First-principles data

According to r2SCAN, NaS$_2$Yb (R$\bar{3}$m) (remark: 4f levels left out) has a calculated smallest direct gap of 3.705 eV.